cesium thallium iron chloride (CsTlFe2Cl6) [C2/c] | r2SCAN+U+rVV10 | mean atoms-in-molecules (AIM) charge on Cs: 0.88 e | mean atoms-in-molecules (AIM) charge on Tl: 0.73 e | mean atoms-in-molecules (AIM) charge on Fe: 1.33 e | mean atoms-in-molecules (AIM) charge on Cl: -0.71 e
vanadium chromium boride (VCrB4) [Immm] | r²SCAN | V-3d N(EF) per eV per V atom: 1.19 | Cr-3d N(EF) per eV per Cr atom: 0.84 | B-2p N(EF) per eV per B atom: 0.084
barium cerium mercury selenide (Ba2CeHgSe5) [Cmc21] | r2SCAN+rVV10 | formation energy relative to the convex hull: 0.0 meV atom⁻¹ | E_coh: 4.34 eV/atom | crystal density: 6.25 g/cm³ | heat of formation with spin-orbit effects included: -1.790 eV/atom
Ca-Ta-Ir-Al compound CaTaIr2Al [I-4m2] | r²SCAN | resistivity–mean free path product along the worst axis: 16.1 ×10⁻¹⁶ Ω m²
Ti-Mo-Pt compound Ti2MoPt [Fm-3m] | r²SCAN | mean atoms-in-molecules (AIM) charge on Ti: 1.39 e | mean atoms-in-molecules (AIM) charge on Mo: -0.60 e | mean atoms-in-molecules (AIM) charge on Pt: -2.18 e
V-Ni-Sn compound VNi9Sn2 [P4/mmm] | r²SCAN | magnetic moment: 0.00 μB per atom
Ba2ThMg2Bi4 [C2/m] | r2SCAN+rVV10 | average Bader volume per Ba atom: 30.8 Å^3 | average Bader volume per Th atom: 26.4 Å^3 | average Bader volume per Mg atom: 8.1 Å^3 | average Bader volume per Bi atom: 52.8 Å^3
C20H14ClNO2 [P-1] | r2SCAN+rVV10 | volume per atom: 10.1 Å³/atom
RhPd2Pt2 [C2/m] | r²SCAN | modulus of rigidity: 79.6 GPa | Young's modulus: 213 GPa | Poisson ratio: 0.34 | crystal density: 15.7 g/cm³ | bulk modulus (K): 221 GPa | universal anisotropy index A^U: 1.1
FrCo(SO4)2 [P-1] | r2SCAN+U shifted to the HSE06 gap | long-wavelength limit of the optical refractive index n∞: 1.77 | high-frequency relative permittivity: 3.15 | index of refraction at 589 nm: 1.89 | Δn(λ → ∞): 0.193 | birefringence at 589 nm: 0.319 | energy at which direct absorption first reaches 1 per micrometre: 2.73 eV
CaYAuZn [P4mm] | r²SCAN | resistivity–mean free path product along the worst axis: 19.6 ×10⁻¹⁶ Ω m²
La-Cu-Ag compound La3CuAg3 [Imm2] | r²SCAN | mean atoms-in-molecules (AIM) charge on La: 1.27 e | mean atoms-in-molecules (AIM) charge on Cu: -0.68 e | mean atoms-in-molecules (AIM) charge on Ag: -1.04 e
Hf-Tc-In compound Hf3Tc2In [P4/mmm] | r²SCAN | N(EF) including spin-orbit coupling: 0.45 per eV per atom
PuTeO5 [Pbcm] | r2SCAN+rVV10 | Pu magnetic moment: 1.64 Bohr magnetons
C13H9F2NO [P-1] | r2SCAN+rVV10 | formation energy relative to the convex hull: 257 meV atom⁻¹ | E_coh: 5.28 eV/atom | crystal density: 1.63 g/cm³
Y-Sc-Pd-Pt compound YScPdPt [F-43m] | r²SCAN | real part of the dielectric function at 633 nm: -5.3 | dielectric loss factor ε″ at 633 nm wavelength: 9.5